Computed values

Within PBEsol, Ni incorporated on the Zn sublattice (next to 4 Au and 4 Rh) in Rh3AuZn4 (Pmmm) (1 in 16) is found to have a substitutional energy of 1.18 eV.
Within r2SCAN, Cd incorporated on the Ga sublattice in Y3NiIn2Ga3 (P31m) (1 in 9) is found to have a substitutional energy of 0.37 eV.
Within r2SCAN, Pb substituting for In (site 2 of 2) in Gd3InO6 (R-3) (1 in 4) is found to have a substitutional energy of 2.57 eV.
Si incorporated on the Al sublattice (site 1 of 2) in ordered In0.125Ga0.625Al0.25As (R3m) (1 in 6) was studied in PBEsol (remark: doubtful: it relaxed to a cell whose proportions differ from the given one's by over 8%), where its substitutional energy equals 1.54 eV.
Within MACE-MPA-0 (machine-learned potential), Cl incorporated on the O sublattice in H2Cu3O2F4 (P21/c) (1 in 8) (remark: not the ground state) is found to have a substitutional energy of 1.34 eV.
W incorporated on the Nb sublattice in CaNb2Ru3 (P4/mmm) (1 in 8) was studied in r2SCAN, where its substitutional energy equals 1.27 eV.
Within PBEsol, Se substituting for P (site 2 of 2) in In8N3P2As3 (Pm) (1 in 4) is found to have a substitutional energy of -0.93 eV.
Rh incorporated on the Ti sublattice in Ti3Ni4 (R-3) (1 in 12) was studied in PET-OMat-S (machine-learned potential), where its substitutional energy equals 0.28 eV.
Within MACE-MPA-0+D3(BJ) (machine-learned potential), Br incorporated on the S sublattice (site 3 of 4) in Cd4Zn3S4Se3 (R3m) (1 in 12) is found to have a substitutional energy of 0.27 eV.
Within HSE06, As substituting for In (site 1 of 2) in bixbyite In2O3 (Ia-3) (1 in 16) (remark: doubtful: it includes the strain energy of another functional's geometry) is found to have a substitutional energy of 2.72 eV.
Ta incorporated on the Mo sublattice in ZrMo2B4 (C2/m) (1 in 10) was studied in HSE06, where its substitutional energy equals -1.06 eV.
Zr incorporated on the Ta sublattice in Mg2TaN3 (C2/m) (1 in 6) was studied in MACE-MPA-0 (machine-learned potential), where its substitutional energy equals 0.06 eV.
Within WC, Zr incorporated on the Hf sublattice (site 1 of 2) in Hf4C2SbAs (P-6m2) (1 in 16) (remark: doubtful: it includes the strain energy of another functional's geometry) is found to have a substitutional energy of -0.05 eV.
Within rMS-RPBEl, In incorporated on the Mg sublattice in CaMg2Ir (Cmcm) (1 in 16) (remark: doubtful: it includes the strain energy of another functional's geometry) is found to have a substitutional energy of -0.40 eV.
Na substituting for Ca in Ca2Mg3Ir (P63/mmc) (1 in 12) was studied in vdW-DF (remark: doubtful: it includes the strain energy of another functional's geometry), where its substitutional energy equals 0.65 eV.
Within PET-OMat-S (machine-learned potential), I incorporated on the Te sublattice (next to 5 Ba and 1 Ca) in ordered Ba0.75Ca0.25Te (Cmmm) (1 in 16) is found to have a substitutional energy of 0.13 eV.
Within r²SCAN+D3(BJ), Cl incorporated on the S sublattice (site 5 of 6) in W2MoS6 (P1) (1 in 24) is found to have a substitutional energy of 1.28 eV.
Zn incorporated on the Ca sublattice in Ca3AlO (Pm-3m) (1 in 24) was studied in HSE06 (remark: doubtful: it includes the strain energy of another functional's geometry), where its substitutional energy equals 1.85 eV.
Within SevenNet-0+D3(BJ) (machine-learned potential), Hf substituting for In in zinc-blende InAs (F-43m) (1 in 27) is found to have a substitutional energy of -0.19 eV.
Within HSE06, Pd substituting for Ru in Ru3Pt (P63/mmc) (1 in 18) is found to have a substitutional energy of 0.43 eV.
Within HSE06, vanadium incorporated on the Mo sublattice in La2MoO6 (P21/c) (1 in 4) is found to have a substitutional energy of 0.92 eV.
Within N12, Cd incorporated on the Lu sublattice in M'-LuTaO4 (P2/c) (1 in 4) is found to have a substitutional energy of 8.36 eV.
Cr substituting for Pd in PdSnF6 (P-31c) (1 in 6) was studied in PBEsol, where its substitutional energy equals -7.37 eV.
Within r2SCAN, Pt incorporated on the Ag sublattice (13-fold site) in AgCu2 (C2/m) (1 in 12) is found to have a substitutional energy of -0.53 eV.
Within r2SCAN, In incorporated on the Zn sublattice in CdZnGeO4 (Imma) (1 in 4) (remark: doubtful) is found to have a substitutional energy of 0.69 eV.
Within PBEsol, Fe incorporated on the Ir sublattice (site 2 of 2) in RuIr3 (I4/mmm) (1 in 24) (remark: doubtful) is found to have a substitutional energy of 0.05 eV.
Within PBEsol, Ag substituting for Cu in Cu2NiAsS4 (I-42m) (1 in 8) is found to have a substitutional energy of 0.67 eV.
Rh incorporated on the Pt sublattice (site 3 of 3) in tetragonal Pt3Al (P4/mbm) (1 in 24) was studied in r2SCAN, where its substitutional energy equals 0.23 eV.
Within HSE06+D3(BJ), Ru substituting for Ta in Ta2PdS6 (C2/m) (1 in 6) is found to have a substitutional energy of 3.48 eV.
Within BEEF-vdW, Ga incorporated on the Zn sublattice in Cu4Zn3 (R-3) (1 in 12) (remark: doubtful: it includes the strain energy of another functional's geometry) is found to have a substitutional energy of -0.06 eV.
Within r2SCAN, As incorporated on the Te sublattice (next to 2 Pb and 4 Sn) in PbSn3Te4 (Cmmm) (1 in 16) is found to have a substitutional energy of 0.80 eV.
Si incorporated on the As sublattice (site 4 of 4) in InGa6As7 (Imm2) (1 in 14) was studied in HSE06 (remark: doubtful: it includes the strain energy of another functional's geometry), where its substitutional energy equals 1.88 eV.